r2SCAN predicts that monoclinic Ga5Pt2Sr5 (space group #12) has a width of the photon-energy range with hyperbolic dispersion of 0.00 eV and an avg. Im ε_inter for λ from 800 to 2500 nm of 30.
r2SCAN+rVV10 gives monoclinic SSeZr (space group #11) a bulk modulus (K) of 27.3 GPa.
r2SCAN gives monoclinic CaO3P (space group #14) a Pugh's ratio B/G of 1.64, a longitudinal wave speed cL of 4.90 km/s, a speed of sound (transverse waves) of 2.84 km/s, a Debye-averaged speed of sound of 3.15 km/s, a Debye characteristic temperature of 378 K and a minimum lattice contribution to the thermal conductivity of 0.95 W/mK.
r2SCAN+rVV10 gives Sr2CaSnTe4 (space group P2/m) a Pugh's ratio B/G of 1.65, a longitudinal wave speed cL of 3.77 km/s, a speed of sound (transverse waves) of 2.18 km/s, a Debye-averaged speed of sound of 2.42 km/s, a Debye characteristic temperature of 221 K and a minimum lattice contribution to the thermal conductivity of 0.43 W/mK.
r2SCAN+U+rVV10 gives monoclinic Cs8Ni3O8 (space group #12) a largest magnetic moment from the spin density integrated over an atomic sphere of 1.70 Bohr magnetons.
r2SCAN+rVV10 gives monoclinic Ca2Cl8NaSc (space group #10) a volume of 26 Å3/atom.
r2SCAN gives BaB2S4 (space group P21/c) a hole effective mass at 2° from the c axis of 0.70 m_e, a hole mass 2° off the bc-plane normal of 5.1 m_e and a hole effective mass along b of 19 m_e.
r2SCAN predicts that orthorhombic AsBCaF10 (space group #62) has an electron band mass of 1.30 m_e.